Calculated properties

At the HSE level, a neutral Ge-site vacancy (V_Ge) in monoclinic ZrSnGe2O7 (C2) (33-atom simulation cell) shows an average outward displacement of the defect's nearest neighbors of 0.431 Å and a largest atomic shift in the host crystal of 1.523 Å.
At the GGA-PBEsol level, a neutral Zn-site vacancy (V_Zn) in rhombohedral ZnLaSbO (R-3m) (32-atom simulation cell) shows a calculated occupied-unoccupied gap of 0.000 eV and a calculated largest spacing between adjacent energy levels near the Fermi level of 0.204 eV.
At the HSE level, the (010) face of monoclinic ordered Cd0.2Zn0.8Te (Cm) (4.3 Å thick film) shows a mean nearest-neighbor separation of 2.599 Å, a slab thickness between the outermost nuclei of 2.799 Å and a minimum nearest-neighbour distance of 2.577 Å.
At the optB88-vdW level, the (110) face of tetragonal Cu4Zr3Sc (P4/mmm) (4.5 Å thick film) (remark: doubtful: it includes the strain energy of another functional's geometry) shows a surface energy γ of 1.66 J/m2.
At the MACE-MPA-0 (machine-learned potential) level, hexagonal CrHf4N3 (P6_3/mmc) shows a bulk modulus B of 196 GPa.
At the HSE06+D3(BJ) level, a Zr substitutional on Ti (Zr_Ti) in trigonal Sn3TiS2Se6 (P3m1) (substituted fraction x = 1/4) (remark: doubtful: it includes the strain energy of another functional's geometry) shows a substitutional energy of -1.00 eV.
At the r²SCAN level, a Be substitutional (Be_Cu) in fcc Cu (x_Be = 1.85%) shows a lattice parameter a of 3.571 Å, an average nearest-neighbor distance at the 12-coordinate dopant site of 2.493 Å and a relative change in volume per atom of -0.412 %.
At the HSE level, the (001) face of monoclinic AlCsSe2 (C2/c) (22.2 Å thick film) shows a calculated minimum direct band gap of 3.549 eV.